DFT-r2SCAN predicts that a substitutional Al atom in cubic diamond (carbon) (site fraction 1/54) has a substitution energy of 7.66 eV.
WC gives an In$_2$GaAl$_3$P$_3$As$_3$(010) slab (Cm, monoclinic) (film 6.1 angstroms in thickness) (remark: doubtful: it includes the strain energy of another functional's geometry) a surface energy per unit area of 0.86 J m⁻².